Computed values

r²SCAN gives an In atom (bonded to 6 O; 3.52 Å from the defect) at interstitial H (charge -1; as H on metal; nearest metals Zn at 1.7 Å, Zn at 1.7 Å, Zn at 2.1 Å, In at 3.4 Å and Zn at 3.5 Å) in In-Zn-O in the amorphous phase (In:Zn at. ratio 1:1) (remark: such values missed their lab check, which had only other elements; a learned potential made the glass; usually not the lowest form at this charge; includes a lasting rearrangement of the glass) a QCC C_Q for In-115 of 243 MHz and an electric field gradient asymmetry parameter of 0.71. RPBE//rev-vdW-DF2 gives the reaction HCHO* → HCO* + H* on Ru(0001) precovered with 1.3 dmpd per nm² (1.59 nm² cell, dmpd: 2,4-dimethylpentadienyl) (remark: not checked against measurements; an adsorbed state may be short-lived) a ΔE_rxn (species adsorbed separately) of -0.42 eV. r²SCAN predicts that F_C at the Si core of the vacancy-type Frank partial in SiC (carborundum) [P6_3mc] (4H polytype, b = 1/4[0001], ξ along ⟨11-20⟩, faulted (0001) plane, lowest-energy core among those searched, 12.3 Å line length per defect) (remark: this method missed its lab check in Si) has a binding energy to the dislocation (positive = attractive) at a Fermi level 0.57 eV above the VBM of 2.39 eV and a binding energy to the dislocation (positive = attractive) at a Fermi level 1.74 eV above the VBM of 3.30 eV. r2SCAN on r2SCAN+rVV10 geometries predicts that an O atom (bonded to C; one of 5 alike) of intact adsorbed Mo(CO)6 on F-terminated amorphous HfO2 (6.7 F nm⁻²) (areal coverage of 0.84 per square nanometer) (remark: one small patch, and a learned potential made the glass; the surface is metastable, as it has a lower form) has a Q_Bader of O (ground state) of -1.13 e, a net Bader charge of the core-ionized oxygen atom, core-hole charge included of -0.67 e, a number of electrons gained by the adsorbate on core-hole formation from Bader analysis, which overestimates the charge transfer of 0.06 and a max–min spread in initial-state O 1s chemical shifts among like atoms of 0.30 eV.